DFT results

We ran scalar-relativistic MP2 on an isolated pair of neutral F and Cs atoms (lowest electronic state found, classical scattering by the repulsive part of the potential, by centre-of-mass energy) (remark: not checked against measurements) and found that its momentum-transfer cross section at 100 eV is 3.28 Å², its momentum-transfer cross section at 300 eV is 2.04 Å², its momentum-transfer cross section at 1000 eV is 1.00 Å² and its momentum-transfer cross section at 3000 eV is 0.464 Å².
When a neutral Zn atom interacting with a neutral Kr atom in vacuum (lowest-lying state found, classical elastic scattering, repulsive part of the interaction, vs. relative kinetic energy) is calculated with scalar-relativistic LDA (remark: not checked against measurements), the momentum-transfer cross section at 100 eV is 3.93 Å², the momentum-transfer cross section at 300 eV is 2.42 Å², the momentum-transfer cross section at 1000 eV is 1.36 Å² and the momentum-transfer cross section at 3000 eV is 0.706 Å².
When an isolated pair of neutral Be and Mo atoms (lowest electronic state found, classical scattering by the repulsive part of the potential, by centre-of-mass energy) is calculated with scalar-relativistic Hartree-Fock (remark: not checked against measurements), the momentum-transfer cross section at 100 eV is 2.26 Å², the momentum-transfer cross section at 300 eV is 1.21 Å², the momentum-transfer cross section at 1000 eV is 0.534 Å² and the momentum-transfer cross section at 3000 eV is 0.217 Å².
We ran scalar-relativistic r2SCAN on an isolated pair of neutral Zn and Y atoms (lowest electronic state found, classical scattering by the repulsive part of the potential, by centre-of-mass energy) (remark: not checked against measurements) and found that its momentum-transfer cross section at 100 eV is 4.09 Å², its momentum-transfer cross section at 300 eV is 2.50 Å², its momentum-transfer cross section at 1000 eV is 1.39 Å² and its momentum-transfer cross section at 3000 eV is 0.739 Å².
We ran scalar-relativistic MP2 on an isolated pair of neutral Ca and Mo atoms (lowest electronic state found, classical scattering by the repulsive part of the potential, by centre-of-mass energy) (remark: not checked against measurements; less sure, as one determinant describes the pair poorly) and found that its momentum-transfer cross section at 100 eV is 3.94 Å², its momentum-transfer cross section at 300 eV is 2.44 Å², its momentum-transfer cross section at 1000 eV is 1.30 Å² and its momentum-transfer cross section at 3000 eV is 0.638 Å².
We ran scalar-relativistic r2SCAN on a neutral Ar atom interacting with a neutral Fe atom in vacuum (lowest-lying state found, classical elastic scattering, repulsive part of the interaction, vs. relative kinetic energy) (remark: not checked against measurements) and found that its momentum-transfer cross section at 100 eV is 3.11 Å², its momentum-transfer cross section at 300 eV is 1.81 Å², its momentum-transfer cross section at 1000 eV is 0.949 Å² and its momentum-transfer cross section at 3000 eV is 0.448 Å².
We ran scalar-relativistic r2SCAN on a neutral N atom interacting with a neutral Sn atom in vacuum (lowest-lying state found, classical elastic scattering, repulsive part of the interaction, vs. relative kinetic energy) (remark: not checked against measurements) and found that its momentum-transfer cross section at 100 eV is 2.93 Å², its momentum-transfer cross section at 300 eV is 1.69 Å², its momentum-transfer cross section at 1000 eV is 0.829 Å² and its momentum-transfer cross section at 3000 eV is 0.369 Å².
When an isolated pair of neutral V and Ga atoms (lowest electronic state found, classical scattering by the repulsive part of the potential, by centre-of-mass energy) is calculated with scalar-relativistic ωB97M-V (remark: not checked against measurements), the momentum-transfer cross section at 100 eV is 3.60 Å², the momentum-transfer cross section at 300 eV is 2.15 Å², the momentum-transfer cross section at 1000 eV is 1.09 Å² and the momentum-transfer cross section at 3000 eV is 0.564 Å².
We ran scalar-relativistic MP2 on a neutral S atom interacting with a neutral Kr atom in vacuum (lowest-lying state found, classical elastic scattering, repulsive part of the interaction, vs. relative kinetic energy) (remark: not checked against measurements) and found that its momentum-transfer cross section at 100 eV is 3.97 Å², its momentum-transfer cross section at 300 eV is 2.32 Å² and its momentum-transfer cross section at 1000 eV is 1.11 Å².
When a pair of neutral Ca atoms in vacuum (lowest-lying state found, classical elastic scattering, repulsive part of the interaction, vs. relative kinetic energy) is calculated with scalar-relativistic LDA (remark: not checked against measurements), the momentum-transfer cross section at 100 eV is 3.57 Å², the momentum-transfer cross section at 300 eV is 1.99 Å², the momentum-transfer cross section at 1000 eV is 0.953 Å² and the momentum-transfer cross section at 3000 eV is 0.425 Å².
When a neutral O atom interacting with a neutral Ne atom in vacuum (lowest-lying state found, classical elastic scattering, repulsive part of the interaction, vs. relative kinetic energy) is calculated with scalar-relativistic LDA (remark: not checked against measurements), the momentum-transfer cross section at 100 eV is 1.46 Å², the momentum-transfer cross section at 300 eV is 0.809 Å², the momentum-transfer cross section at 1000 eV is 0.352 Å² and the momentum-transfer cross section at 3000 eV is 0.127 Å².
When a neutral Al atom interacting with a neutral Sb atom in vacuum (lowest-lying state found, classical elastic scattering, repulsive part of the interaction, vs. relative kinetic energy) is calculated with scalar-relativistic MP2 (remark: not checked against measurements), the momentum-transfer cross section at 100 eV is 3.86 Å², the momentum-transfer cross section at 300 eV is 2.33 Å² and the momentum-transfer cross section at 1000 eV is 1.20 Å².
We ran scalar-relativistic MP2 on a neutral Be atom interacting with a neutral Co atom in vacuum (lowest-lying state found, classical elastic scattering, repulsive part of the interaction, vs. relative kinetic energy) (remark: not checked against measurements; less sure, as one determinant describes the pair poorly; far from CCSD(T), as second order isn't enough) and found that its momentum-transfer cross section at 100 eV is 1.59 Å², its momentum-transfer cross section at 300 eV is 0.873 Å², its momentum-transfer cross section at 1000 eV is 0.369 Å² and its momentum-transfer cross section at 3000 eV is 0.147 Å².
When an isolated pair of neutral Fe and Kr atoms (lowest electronic state found, classical scattering by the repulsive part of the potential, by centre-of-mass energy) is calculated with scalar-relativistic ωB97M-V (remark: not checked against measurements), the momentum-transfer cross section at 100 eV is 3.86 Å², the momentum-transfer cross section at 300 eV is 2.38 Å², the momentum-transfer cross section at 1000 eV is 1.29 Å² and the momentum-transfer cross section at 3000 eV is 0.650 Å².
We ran scalar-relativistic PBE0 on a neutral Se atom interacting with a neutral Xe atom in vacuum (lowest-lying state found, classical elastic scattering, repulsive part of the interaction, vs. relative kinetic energy) (remark: not checked against measurements) and found that its momentum-transfer cross section at 100 eV is 5.34 Å², its momentum-transfer cross section at 300 eV is 3.28 Å², its momentum-transfer cross section at 1000 eV is 1.79 Å² and its momentum-transfer cross section at 3000 eV is 0.931 Å².
When a neutral Si atom interacting with a neutral Tc atom in vacuum (lowest-lying state found, classical elastic scattering, repulsive part of the interaction, vs. relative kinetic energy) is calculated with scalar-relativistic LDA (remark: not checked against measurements), the momentum-transfer cross section at 100 eV is 3.61 Å², the momentum-transfer cross section at 300 eV is 2.22 Å², the momentum-transfer cross section at 1000 eV is 1.10 Å² and the momentum-transfer cross section at 3000 eV is 0.530 Å².
When a neutral C atom interacting with a neutral K atom in vacuum (lowest-lying state found, classical elastic scattering, repulsive part of the interaction, vs. relative kinetic energy) is calculated with scalar-relativistic MP2 (remark: not checked against measurements), the momentum-transfer cross section at 100 eV is 2.06 Å², the momentum-transfer cross section at 300 eV is 1.13 Å², the momentum-transfer cross section at 1000 eV is 0.452 Å² and the momentum-transfer cross section at 3000 eV is 0.174 Å².
We ran scalar-relativistic r2SCAN on an isolated pair of neutral Ge and Mo atoms (lowest electronic state found, classical scattering by the repulsive part of the potential, by centre-of-mass energy) (remark: not checked against measurements) and found that its momentum-transfer cross section at 100 eV is 4.38 Å², its momentum-transfer cross section at 300 eV is 2.71 Å², its momentum-transfer cross section at 1000 eV is 1.46 Å² and its momentum-transfer cross section at 3000 eV is 0.790 Å².
We ran scalar-relativistic LDA on a neutral Mn atom interacting with a neutral Sr atom in vacuum (lowest-lying state found, classical elastic scattering, repulsive part of the interaction, vs. relative kinetic energy) (remark: not checked against measurements) and found that its momentum-transfer cross section at 100 eV is 3.74 Å², its momentum-transfer cross section at 300 eV is 2.37 Å², its momentum-transfer cross section at 1000 eV is 1.31 Å² and its momentum-transfer cross section at 3000 eV is 0.661 Å².
When an isolated pair of neutral He and O atoms (lowest electronic state found, classical scattering by the repulsive part of the potential, by centre-of-mass energy) is calculated with scalar-relativistic ωB97M-V (remark: not checked against measurements), the momentum-transfer cross section at 100 eV is 0.545 Å², the momentum-transfer cross section at 300 eV is 0.258 Å², the momentum-transfer cross section at 1000 eV is 0.0832 Å² and the momentum-transfer cross section at 3000 eV is 0.0214 Å².
When an isolated pair of neutral Si and V atoms (lowest electronic state found, classical scattering by the repulsive part of the potential, by centre-of-mass energy) is calculated with scalar-relativistic LDA (remark: not checked against measurements), the momentum-transfer cross section at 100 eV is 3.02 Å², the momentum-transfer cross section at 300 eV is 1.80 Å², the momentum-transfer cross section at 1000 eV is 0.811 Å² and the momentum-transfer cross section at 3000 eV is 0.364 Å².
When a neutral Sr atom interacting with a neutral Tl atom in vacuum (lowest-lying state found, classical elastic scattering, repulsive part of the interaction, vs. relative kinetic energy) is calculated with scalar-relativistic ωB97M-V (remark: not checked against measurements), the momentum-transfer cross section at 100 eV is 5.65 Å², the momentum-transfer cross section at 300 eV is 3.54 Å², the momentum-transfer cross section at 1000 eV is 2.02 Å² and the momentum-transfer cross section at 3000 eV is 1.11 Å².
When a neutral Ge atom interacting with a neutral Kr atom in vacuum (lowest-lying state found, classical elastic scattering, repulsive part of the interaction, vs. relative kinetic energy) is calculated with scalar-relativistic MP2 (remark: not checked against measurements), the momentum-transfer cross section at 100 eV is 4.32 Å², the momentum-transfer cross section at 300 eV is 2.58 Å², the momentum-transfer cross section at 1000 eV is 1.41 Å² and the momentum-transfer cross section at 3000 eV is 0.738 Å².
We ran scalar-relativistic Hartree-Fock on a neutral H atom interacting with a neutral Rh atom in vacuum (lowest-lying state found, classical elastic scattering, repulsive part of the interaction, vs. relative kinetic energy) (remark: not checked against measurements) and found that its momentum-transfer cross section at 100 eV is 1.04 Å², its momentum-transfer cross section at 300 eV is 0.513 Å², its momentum-transfer cross section at 1000 eV is 0.182 Å² and its momentum-transfer cross section at 3000 eV is 0.0578 Å².
When a neutral Ag atom interacting with a neutral Bi atom in vacuum (lowest-lying state found, classical elastic scattering, repulsive part of the interaction, vs. relative kinetic energy) is calculated with scalar-relativistic Hartree-Fock (remark: not checked against measurements), the momentum-transfer cross section at 100 eV is 5.92 Å², the momentum-transfer cross section at 300 eV is 3.91 Å², the momentum-transfer cross section at 1000 eV is 2.24 Å² and the momentum-transfer cross section at 3000 eV is 1.26 Å².
When a neutral W atom interacting with a neutral Au atom in vacuum (lowest-lying state found, classical elastic scattering, repulsive part of the interaction, vs. relative kinetic energy) is calculated with scalar-relativistic LDA (remark: not checked against measurements), the momentum-transfer cross section at 100 eV is 5.42 Å², the momentum-transfer cross section at 300 eV is 3.66 Å², the momentum-transfer cross section at 1000 eV is 2.21 Å² and the momentum-transfer cross section at 3000 eV is 1.31 Å².
We ran scalar-relativistic LDA on a neutral Be atom interacting with a neutral Si atom in vacuum (lowest-lying state found, classical elastic scattering, repulsive part of the interaction, vs. relative kinetic energy) (remark: not checked against measurements) and found that its momentum-transfer cross section at 100 eV is 1.55 Å², its momentum-transfer cross section at 300 eV is 0.750 Å², its momentum-transfer cross section at 1000 eV is 0.283 Å² and its momentum-transfer cross section at 3000 eV is 0.0897 Å².
We ran scalar-relativistic PBE0 on a neutral Kr atom interacting with a neutral Xe atom in vacuum (lowest-lying state found, classical elastic scattering, repulsive part of the interaction, vs. relative kinetic energy) (remark: the same calculation in r2SCAN missed its lab check on noble gases' repulsion below 80 eV) and found that its momentum-transfer cross section at 100 eV is 6.02 Å², its momentum-transfer cross section at 300 eV is 3.53 Å², its momentum-transfer cross section at 1000 eV is 1.86 Å² and its momentum-transfer cross section at 3000 eV is 0.972 Å².
When a neutral H atom interacting with a neutral Cs atom in vacuum (lowest-lying state found, classical elastic scattering, repulsive part of the interaction, vs. relative kinetic energy) is calculated with scalar-relativistic Hartree-Fock (remark: not checked against measurements), the momentum-transfer cross section at 100 eV is 1.42 Å², the momentum-transfer cross section at 300 eV is 0.625 Å², the momentum-transfer cross section at 1000 eV is 0.222 Å² and the momentum-transfer cross section at 3000 eV is 0.0716 Å².
We ran scalar-relativistic LDA on a neutral O atom interacting with a neutral Lu atom in vacuum (lowest-lying state found, classical elastic scattering, repulsive part of the interaction, vs. relative kinetic energy) (remark: not checked against measurements) and found that its momentum-transfer cross section at 100 eV is 2.64 Å², its momentum-transfer cross section at 300 eV is 1.68 Å², its momentum-transfer cross section at 1000 eV is 0.890 Å² and its momentum-transfer cross section at 3000 eV is 0.434 Å².
When a neutral Al atom interacting with a neutral V atom in vacuum (lowest-lying state found, classical elastic scattering, repulsive part of the interaction, vs. relative kinetic energy) is calculated with scalar-relativistic LDA (remark: not checked against measurements), the momentum-transfer cross section at 100 eV is 3.04 Å², the momentum-transfer cross section at 300 eV is 1.72 Å², the momentum-transfer cross section at 1000 eV is 0.768 Å² and the momentum-transfer cross section at 3000 eV is 0.346 Å².
When a neutral O atom interacting with a neutral Ti atom in vacuum (lowest-lying state found, classical elastic scattering, repulsive part of the interaction, vs. relative kinetic energy) is calculated with scalar-relativistic r2SCAN (remark: not checked against measurements), the momentum-transfer cross section at 100 eV is 1.98 Å², the momentum-transfer cross section at 300 eV is 1.19 Å², the momentum-transfer cross section at 1000 eV is 0.573 Å² and the momentum-transfer cross section at 3000 eV is 0.233 Å².